Within SevenNet-0 (machine-learned potential), α-calcium pentafluoroaluminate (C2/c, No. 15) (+3% shear strain between [001] and [010]) is found to have an energy relative to the unstrained cell of 1.961 meV/atom and a shear stress of 1.538 GPa.
Li2ZnCdP2 (P-4m2) (+2% uniaxial strain along [100], other dimensions held) was studied in DFT (PBE), where its energy relative to the unstrained cell equals 2.321 meV/atom and its uniaxial stress, positive in tension equals 2.188 GPa.
hexagonal barium titanate (P6$_{3}$/mmc, No. 194) (-1% uniaxial strain along [1-100]) was studied in r2SCAN meta-GGA, where its energy relative to the unstrained cell equals 0.999 meV/atom and its uniaxial stress, positive in tension equals -2.435 GPa.
YNi$_{2}$Si$_{2}$ (I4/mmm, No. 139) (+1.6% uniaxial strain along [100], other dimensions held) was studied in PET-OMat-S (machine-learned potential), where its energy relative to the unstrained cell equals 2.650 meV/atom and its uniaxial stress, positive in tension equals 3.542 GPa.
Within MACE-MPA-0 (machine-learned potential), LaYCu$_{2}$Sb$_{4}$ (P4mm, No. 99) (+2.4% uniaxial strain along [100]) is found to have an energy relative to the unstrained cell of 3.524 meV/atom and a uniaxial stress, positive in tension of 1.940 GPa.
Within MACE-MPA-0 (machine-learned potential), Hf$_{2}$Al$_{3}$C$_{4}$ (P6$_{3}$/mmc, No. 194) (+3.6% shear strain between [0001] and [1-100]) is found to have an energy relative to the unstrained cell of 6.380 meV/atom and a shear stress of 4.791 GPa.
Mn$_{2}$ZrTiO$_{6}$ (R3, No. 146) (-1.5% biaxial strain in the (0001) plane) was studied in rigid-ion Morse (force field), where its energy relative to the unstrained cell equals 5.756 meV/atom and its mean in-plane stress, positive in tension equals -5.197 GPa.
Within r2SCAN meta-GGA, TiTaVSi$_{6}$ (P2, No. 3) (+2% biaxial strain in the (100) plane, other dimensions held) (remark: doubtful) is found to have an energy relative to the unstrained cell of 15.57 meV/atom.